Computed values

formula, space group, case, theory, remark, result
TaNb5Mo6, C2/m, "Mn_Nb (site 3 of 3), 1 of 10 replaced", SG4, -, density of states within about 0.4 eV of the Fermi level 0.680 states/eV per atom
CaMn4Al8, Immm, -, LDA, not the ground state; doubtful, density of states within about 0.4 eV of the Fermi level 0.767 states/eV per atom
Y4IrTe3, Cmmm, -, HSEsol, -, density of states within about 0.4 eV of the Fermi level 0.487 states/eV per atom
TaMoS4, R3m, "neutral Vac_S (site 2 of 4), supercell of 24 atoms", r2SCAN+D3(BJ), -, density of states within about 0.4 eV of the Fermi level 0.200 states/eV per atom
1T-niobium disulphide, -, "Ru_Nb, 1 of 9 replaced", rev-vdW-DF2, -, density of states within about 0.4 eV of the Fermi level 0.407 states/eV per atom
Li9Si2Ge, Immm, -, LDA, -, density of states within about 0.4 eV of the Fermi level 0.317 states/eV per atom; energy of mixing from Li3Ge and Li3Si in the Fm-3m structure 0.039 meV/atom
Au7AgIn2Sn2, C2/m, -, HSE06, -, density of states within about 0.4 eV of the Fermi level 0.312 states/eV per atom
RhZn7, Fm-3m, "neutral Zn-on-Rh antisite, 32-atom cell", OFR2, -, density of states within about 0.4 eV of the Fermi level 0.281 states/eV per atom
CrRh2Sn, P4/mmm, "Pt_Rh, 1 of 16 replaced", PBEsol, -, density of states within about 0.4 eV of the Fermi level 0.758 states/eV per atom; spin polarisation near the Fermi level 51.54 %; net spin moment of the cell 28.49 μB; largest spin moment on one atom 3.170 μB
ScPd7Ga2, I4/mmm, -, LDA, -, density of states within about 0.4 eV of the Fermi level 0.268 states/eV per atom
TaNbC, P3m1, "neutral Ta-on-Nb antisite, 27-atom cell", PBEsol, -, density of states within about 0.4 eV of the Fermi level 0.361 states/eV per atom
Ca4In2O, I41/amd, -, r2SCAN+D3(BJ), -, density of states within about 0.4 eV of the Fermi level 0.290 states/eV per atom
B20 PtAl, -, "Bi_Pt, 1 of 16 replaced", r²SCAN, -, density of states within about 0.4 eV of the Fermi level 0.229 states/eV per atom
Mg3Y2Au2, Cmmm, -, PBEsol, -, density of states within about 0.4 eV of the Fermi level 0.586 states/eV per atom; highest zone-centre vibration of the computed cell 256.1 cm⁻¹
Sc3Rh2In4, P-6, "Cd_In (12-fold site), 1 of 12 replaced", LDA, -, density of states within about 0.4 eV of the Fermi level 0.581 states/eV per atom
TaPd, P4/nmm, -, PBEsol, -, density of states within about 0.4 eV of the Fermi level 0.610 states/eV per atom